Calculated properties

* a-InGaZnO4 (cooling rate 3 K/ps), Zn atom (bonded to 4 O; 3.96 Å from the defect) at an O vacancy (charge +2; the missing O was bonded to 1 In, 1 Ga and 2 Zn; nearest metals Zn at 1.8 Å, Zn at 1.8 Å, Ga at 2.7 Å, In at 3.0 Å and Zn at 3.0 Å): r2SCAN (remark: such values missed their lab check; a learned potential made the glass; includes a lasting rearrangement of the glass) quadrupole coupling C_Q of ⁶⁷Zn 22.7 MHz, field-gradient asymmetry η 0.57